DFT results

Te$_8$V$_5$ [C2/m] by N12 (remark: doubtful: it includes the strain energy of another functional's geometry) → ΔH$_f$ -0.32 eV per atom
Mo$_2$S$_7$TeW$_2$ [P3m1], under uniaxial strain of +1.6% in the [11$\bar{2}$0] direction by HSE06+D3 → calculated band-gap energy 0.80 eV
AgAl$_3$CoNi [P4mm] by SCAN → calculated band-gap energy 0.00 eV
PtSn$_2$Te$_6$ [P$\bar{3}$m1], biaxially strained by -1.2% in the (10$\bar{1}$0) plane by r2SCAN+rVV10 → volume per atom 29.3 Å³ per atom
Ga$_4$GdO$_{12}$Y$_3$ [Pm] by DFT-PBEsol (remark: doubtful) → hole effective mass (harmonic mean over directions) 2.968 mₑ
ordered PbS$_{0.2}$Te$_{0.8}$ [R$\bar{3}$m], (11$\bar{2}$0) biaxial strain, ε$_∥$ = +2.25%, ε$_⊥$ = 0 by DFT-PBEsol → electron band mass 0.13 mₑ
As$_2$CuSb [I$\bar{4}$2d], biaxially strained by +1.5% in the (001) plane by DFT-PBEsol → density of states within about 0.2 eV of the Fermi energy 0.168 states/eV per atom, strain energy 2.643 meV per atom, mean biaxial stress (tension positive) 1.200 GPa
Ag$_{13}$In$_3$ [Amm2], under uniaxial strain of +2% in the [100] direction by hybrid DFT (HSE06) → density of states within about 0.4 eV of the Fermi energy 0.253 states/eV per atom, strain energy 0.945 meV per atom, applied uniaxial stress (σ > 0 for tension) 0.506 GPa
C$_{23}$H$_{11}$F$_5$O$_2$S$_2$ [P$\bar{1}$], pressurized to 1.5 GPa by r2SCAN+D3(BJ) (remark: doubtful: the cell isn't fully relaxed; without LO-TO splitting) → maximum zone-center phonon frequency (no LO-TO splitting) 3286 cm⁻¹
Cu$_4$In$_3$Sn$_3$ [P3m1] by PET-OMat-S (machine-learned potential) → min. optical phonon freq. at Γ (imag. as negative) 44.96 cm⁻¹
N$_3$ScW [C2/m] by mBJ → calculated band-gap energy 1.30 eV
Al$_6$Si$_5$ [R$\bar{3}$c], in the unit cell of Al$_6$Ge$_5$ by DFT-PBEsol → elastic stiffness c13 33.04 GPa, elastic stiffness c33 146.2 GPa, elastic stiffness c44 39.32 GPa, Poisson's ratio (Hill) 0.231, longitudinal sound velocity v$_l$ (polycrystalline) 7.308 km s⁻¹, aggregate shear-wave velocity V$_S$ 4.320 km s⁻¹